Computed values

Q: What does PBEsol give for orthorhombic Zr8Fe3Pt (C222)?
A: The density of states within about 0.4 eV of the Fermi level is 1.141 states/eV per atom.